Computed values

Compound & Symmetry & Method & Crystal density [g/cm^3] & Mean NN distance [Å] & a [Å] & Lattice constant c [Å] & Mean distance between the palladium site and the 8 closest atoms [Å] \\
\hline
Mo3RuPd2Si3 & P3m1 & DFT-PBE & 7.547 & 2.510 & 4.011 & 10.84 & 2.594 \\